First-principles data

Within ωB97M-V//r2SCAN+rVV10, (benzene)(1,3-cyclohexadiene)ruthenium adsorbed on a full inhibitor layer of bis(dimethylamino)dimethylsilane (bound by SiMe2(NMe2)2 + H* → SiC4H12N* + C2H7N; 2.1 per nm²) on amorphous SiO2 surface with an OH density of 4.1 nm⁻² (1.45 nm² surface unit cell) (remark: not checked against measurements; one patch of a glass that a learned potential made; the slab has a lower form) is found to have a molecular E_ads, negative for exothermic adsorption of -0.94 eV.

Trichloro(cyclopentadienyl)hafnium adsorbed on a full inhibitor layer of acetylacetone (enol) (bound by Hacac → C5H7O2* + ½ H2; 2.7 per nm²), less one molecule per cell, on bare (110) face of tungsten (1.48 nm² surface unit cell) was studied in rev-vdW-DF2//r2SCAN+rVV10 (remark: not checked against measurements), where its molecular E_ads, negative for exothermic adsorption equals -2.18 eV.